First-principles data

TaB2 (tantalum diboride) (No. 191), Ga-for-B substitution (Ga_{B}) / r2SCAN (remark: not checked against measurements; the ideal crystal is unstable in this method) / dissolution energy of Ga with elemental bulk Ga and B as reference states 3.87 eV